DFT results

| Compound | Space group | Case | Theory | Result |
|---|---|---|---|---|
| ordered NiGa0.5Al0.5 | No. 225 | (110) facet, 6.1 Å slab | PET-MAD-S 1.6 (machine-learned potential) | surface energy 1.46 J/m2 |
| ZnHfO3 | R3c | - | DFT-PBE | mean electron effective mass 0.39 m_e |